## amorphous SiO2 film surface with an areal OH density of 4.1/nm², reaction [C11H19O2]* + Ru(tmm)(CO)3 → [C11H19O2]Ru(tmm)(CO)2* + CO (Ru(tmm)(CO)3 = tricarbonyl(trimethylenemethane)ruthenium) at a full inhibitor layer of 2,2,6,6-tetramethyl-3,5-heptanedione (enol) (bound by Hthd + OH* → C11H19O2* + H2O; 1.4 per nm²), supercell area of 1.45 nm²
HSE06-D3(BJ)//r2SCAN+rVV10 results
remark: not checked against measurements; one patch of a glass that a learned potential made; the reference layer relaxed to a lower form; the slab has a lower form
ΔEr for forming the adsorbed products from the non-interacting reactants: 1.45 eV
energy of the separated products relative to the separated reactants: 1.46 eV

## loss of C2H4 from ZnCl2(C2H4) to give ZnCl2 in the gas phase
PBE0-D3(BJ)//ωB97X-D3(BJ) results
remark: not checked against measurements
BDE at 0 K: 0.35 eV